First-principles data

Calculations on Ni2CoFe2 (space group R-3m, rhombohedral) with PBEsol+DMFT yield a calculated Eg of 0.0 eV.